{"compound": "triclinic NpKH₂Cl₈", "space_group": "P1̄", "method": "r²SCAN+rVV10 shifted to the HSE06 gap", "refractive index at long wavelengths": 1.78, "electronic permittivity": 3.17, "refractive index at 589 nm": 1.84, "birefringence at long wavelengths": 0.088, "birefringence at 589 nm": 0.102, "onset of direct absorption at 1 per μm [eV]": 3.50}